{"compound": "porous OSG (SiCOH) network of composition Si27C18O45H54 with three Si atoms for every two methyl groups", "system": "one CO molecule, at the migration bottleneck of one glass model, centred 2.83 Å from the nearest atom before gas insertion, tightest contact 2.77 Å from guest C to host H", "method": "r2SCAN+rVV10", "remark": "not checked against measurements; the glass is a bond-switching model; the top is approximate, as no saddle converged", "ETS − E_gas for permeation (TS: highest point of the easiest path through the glass, gas: free-gas reference state) [eV]": -0.14, "Ea for diffusion (highest transition state on the easiest route through the glass vs. the most stable site) [eV]": 0.14, "zero-point energy correction to the permeation barrier [eV]": 0.01}
{"compound": "OSG (SiCOH) with one methyl group per three Si atoms (modeled as Si30C10O55H30)", "system": "one NO molecule, at the critical doorway of a single cell, a ring made of 12 Si and 12 O, centred 1.24 Å from the nearest atom in the unperturbed glass structure, closest approach (O–H) of 2.21 Å", "method": "rev-vdW-DF2 on r2SCAN+rVV10 geometries", "remark": "not checked against measurements; the glass is a bond-switching model; the search can miss sites where the gas takes an electron or reacts; the top is approximate, as no saddle converged", "ETS − E_gas for permeation (TS: highest point of the easiest path through the glass, gas: free-gas reference state) [eV]": 0.45, "Ea for diffusion (highest transition state on the easiest route through the glass vs. the most stable site) [eV]": 0.71}
{"compound": "hydrogenated amorphous silicon nitride (SiN:H) with 20% H (modelled as Si44N62H26)", "system": "one triplet O2 molecule, at one cell's bottleneck, in a ring of 8 Si and 8 N atoms, centred 1.37 Å from the nearest atom of the undisturbed glass, closest contact O to H 1.90 Å", "method": "PBE0-D3(BJ) on r2SCAN+rVV10 geometries", "remark": "not checked against measurements; the glass is a bond-switching model; the search can miss sites where the gas takes an electron or reacts; for the intact gas, which may also react with the glass", "ETS − E_gas for permeation (TS: highest point of the easiest path through the glass, gas: free-gas reference state) [eV]": 1.69, "Ea for diffusion (highest transition state on the easiest route through the glass vs. the most stable site) [eV]": 1.63}
{"compound": "borophosphosilicate glass with three B and two P to 14 Si (modelled as Si28B6P4O75)", "system": "one CO molecule, at one cell's bottleneck, centred 1.85 Å from the nearest atom of the undisturbed glass, closest contact C to O 2.43 Å", "method": "rev-vdW-DF2 on r2SCAN+rVV10 geometries", "remark": "not checked against measurements; the glass is a bond-switching model; what the saddle joins is unconfirmed; the top is approximate, as no saddle converged", "ETS − E_gas for permeation (TS: highest point of the easiest path through the glass, gas: free-gas reference state) [eV]": 1.36, "Ea for diffusion (highest transition state on the easiest route through the glass vs. the most stable site) [eV]": 1.67}
{"compound": "7 at.% F-doped silica glass (SiOF) modeled as Si36F8O68", "system": "one H2 molecule, at the bottleneck of one simulation cell, within a ring of 7 Si and 7 O, centered 2.06 Å from the nearest atom of the unperturbed glass, shortest contact H···O 2.37 Å", "method": "r2SCAN+rVV10", "remark": "not checked against measurements; the glass is a bond-switching model", "ETS − E_gas for permeation (TS: highest point of the easiest path through the glass, gas: free-gas reference state) [eV]": 0.23, "Ea for diffusion (highest transition state on the easiest route through the glass vs. the most stable site) [eV]": 0.36, "zero-point energy correction to the permeation barrier [eV]": 0.10}
{"compound": "OSG (SiCOH) with one methyl group per Si atom (modeled as Si22C22O33H66)", "system": "one NH3 molecule, one amorphous cell, at the diffusion path's bottleneck, nearest atom 1.61 Å from its center in the gas-free matrix, minimum penetrant–matrix distance H–H 1.97 Å", "method": "PBE0-D3(BJ) on r2SCAN+rVV10 geometries", "remark": "not checked against measurements; the glass is a bond-switching model; one of the path's saddles is unconfirmed, so the barrier may be too low; a lower path may be missing; the top is approximate, as no saddle converged", "ETS − E_gas for permeation (TS: highest point of the easiest path through the glass, gas: free-gas reference state) [eV]": 0.00, "Ea for diffusion (highest transition state on the easiest route through the glass vs. the most stable site) [eV]": 0.38}
{"compound": "amorphous SiOCN containing 11 atomic percent hydrogen (modeled as Si40O40N18C10H14)", "system": "one Kr atom, in the ring of 9 Si, 2 C, 4 N and 3 O atoms forming one cell's bottleneck, centered 1.82 Å from the closest atom of the undeformed glass, with a closest contact of 2.44 Å between Kr and H", "method": "PBE0-D3(BJ) on r2SCAN+rVV10 geometries", "remark": "not checked against measurements; the glass is a bond-switching model", "ETS − E_gas for permeation (TS: highest point of the easiest path through the glass, gas: free-gas reference state) [eV]": 1.59, "Ea for diffusion (highest transition state on the easiest route through the glass vs. the most stable site) [eV]": 1.95}
{"compound": "amorphous SiO2 of low density", "system": "one H2 molecule, at one cell's bottleneck, in a ring of 9 Si and 9 O atoms, centred 2.68 Å from the nearest atom of the undisturbed glass, closest contact H to O 2.52 Å", "method": "PBE0-D3(BJ) on r2SCAN+rVV10 geometries", "remark": "not checked against measurements; the glass is a bond-switching model; one of the path's saddles is unconfirmed, so the barrier may be too low", "ETS − E_gas for permeation (TS: highest point of the easiest path through the glass, gas: free-gas reference state) [eV]": -0.06, "Ea for diffusion (highest transition state on the easiest route through the glass vs. the most stable site) [eV]": 0.10}
{"compound": "amorphous Si36N22C28H54 (SiCN:H, [H] = 39 at.%)", "system": "one H2 molecule, one amorphous cell, at the diffusion path's bottleneck, nearest atom 2.11 Å from its center in the gas-free matrix, minimum penetrant–matrix distance H–H 1.90 Å", "method": "PBE0-D3(BJ) on r2SCAN+rVV10 geometries", "remark": "not checked against measurements; the glass is a bond-switching model; what the saddle joins is unconfirmed; the top is approximate, as no saddle converged", "ETS − E_gas for permeation (TS: highest point of the easiest path through the glass, gas: free-gas reference state) [eV]": 0.02, "Ea for diffusion (highest transition state on the easiest route through the glass vs. the most stable site) [eV]": 0.14}
{"compound": "amorphous SiBCN with 8% H (modelled as Si28B24N54C8H10)", "system": "one CH4 molecule, at one cell's bottleneck, in a ring of 8 Si, 3 B and 11 N atoms, centred 1.61 Å from the nearest atom of the undisturbed glass, closest contact H to H 1.89 Å", "method": "PBE0-D3(BJ) on r2SCAN+rVV10 geometries", "remark": "not checked against measurements; the glass is a bond-switching model; for the intact gas, which may also react with the glass", "ETS − E_gas for permeation (TS: highest point of the easiest path through the glass, gas: free-gas reference state) [eV]": 1.77}
{"compound": "non-crystalline SiC hydrogenated to 42 at.% H (cell formula Si40C44H60)", "system": "one H2 molecule, one amorphous cell, at the diffusion path's bottleneck, nearest atom 1.78 Å from its center in the gas-free matrix, minimum penetrant–matrix distance H–H 1.68 Å", "method": "r2SCAN+rVV10", "remark": "not checked against measurements; the glass is a bond-switching model", "ETS − E_gas for permeation (TS: highest point of the easiest path through the glass, gas: free-gas reference state) [eV]": 0.45, "Ea for diffusion (highest transition state on the easiest route through the glass vs. the most stable site) [eV]": 0.53, "zero-point energy correction to the permeation barrier [eV]": 0.10}
{"compound": "hydrogenated amorphous carbon (a-C:H, 36 at.% H, C96H54 cell)", "system": "one HF molecule, at the bottleneck of one cell, 17-membered C ring, centered 1.6 Å from the nearest atom of the unperturbed glass, shortest contact F–H 1.91 Å", "method": "PBE0-D3(BJ) on r2SCAN+rVV10 geometries", "remark": "not checked against measurements; the glass is a bond-switching model", "ETS − E_gas for permeation (TS: highest point of the easiest path through the glass, gas: free-gas reference state) [eV]": 0.75, "Ea for diffusion (highest transition state on the easiest route through the glass vs. the most stable site) [eV]": 1.22}